DFT results

Within rev-vdW-DF2, the reaction Ir(C2H4)2(acac)* → Ir(C2H4)2* + acac* on Ir(111) precovered with 23.0 B per nm² (1.61 nm² cell, acac: acetylacetonate) (remark: the layer has a lower arrangement that the search missed; the barrier may be too high, as the path starts above the reactants' lowest state; the search may have missed a lower arrangement of the layer; the saddle is mainly another motion than the bond's breaking) is found to have an Ir-O bond length in the transition state (breaking bond) of 2.45 Å, a TS imaginary mode frequency with a frozen slab (absolute value) of 34 1/cm, a total net Bader charge of the adsorbed species in the TS geometry of -0.12 e and a ZPE correction to the forward barrier of -0.04 eV.